Calculated properties

| Formula | Symmetry | System | Method | Remark | Result |
|---|---|---|---|---|---|
| monoclinic hafnia | - | N replacing O (N_O), on the O site with 3 Hf neighbours at a mean 2.08 Å, net spin 1 μB at charge +6 and 0 μB at charge +5, in a metastable form at charge +5 | r2SCAN | it has rearranged away from the named sites; an unsure charge correction; one charge would lose its carrier to a band; the host also self-traps holes; from an extrapolated curve; such barriers missed their lab check, and real ones can be far lower | Marcus barrier for hole capture in charge state +5 0.61 eV |
| alpha-quartz SiO2 | P3221 | Cu on Si's site, net spin 3 μB at charge 0 and 2 μB at charge -1 | HISS | such barriers missed their lab check, and real ones can be far lower | Marcus barrier for hole capture in charge state -1 0.39 eV |
| monoclinic gallium(III) oxide | - | interstitial C atom (C_i), net spin 0 μB at charge +4 and 1 μB at charge +3 | HSE06 | one charge is never the lowest (negative U); the host also self-traps holes; from an extrapolated curve; such barriers missed their lab check, and real ones can be far lower | Marcus barrier for hole capture in charge state +3 0.03 eV |
| silicon-I | - | substitutional Cr dopant (Cr_Si), net spin 2 μB at charge 0 and 3 μB at charge -1 | DD-r2SCAN | may be a broken-symmetry spin state; such barriers missed their lab check, and real ones can be far lower | electron capture barrier from Marcus theory (initial charge state 0) 0.01 eV; Marcus barrier for hole capture in charge state -1 1.04 eV |
| 4H-silicon carbide | P63mc, no. 186 | Au replacing Si (Au_Si), on the hexagonal site of Si, net spin 2 μB at charge +1 and 3 μB at charge 0 | r2SCAN | such barriers missed their lab check, and real ones can be far lower | Marcus barrier for hole capture in charge state 0 0.01 eV |
| wurtzite gallium(III) nitride | P63mc, no. 186 | Ga vacancy defect paired with B replacing Ga (Vac_Ga–B_Ga), net spin 1 μB at charge +2 and 0 μB at charge +1, in a metastable form at charge +1 | HISS | the same atoms are lower as another defect; the spin is unsure; may be a broken-symmetry spin state; such barriers missed their lab check, and real ones can be far lower | electron capture barrier from Marcus theory (initial charge state +2) 1.70 eV; classical hole capture barrier at charge +1 from the configuration coordinate diagram 0.03 eV; Marcus barrier for hole capture in charge state +1 0.03 eV |
| β-Si3N4 | P63/m | S on N's site, on the N site with 3 Si neighbours at a mean 1.74 Å, net spin 0 μB at charge -1 and 1 μB at charge -2, in a metastable form at charge -1 | r2SCAN | it has rearranged away from the named sites; one charge is never the lowest (negative U); such barriers missed their lab check, and real ones can be far lower | electron capture barrier from Marcus theory (initial charge state -1) 0.01 eV; Marcus barrier for hole capture in charge state -2 1.29 eV |